Computed values

## TaN (space group P-62m), interstitial P, another low site, P takes a site of N and pushes that atom out, P next to 5 Ta and 3 N, host N displaced off the lattice sites, 0.19 Å from the nearest ideal N site
r2SCAN results
closest P-Ta contact: 2.22 Å
closest P-N contact: 2.49 Å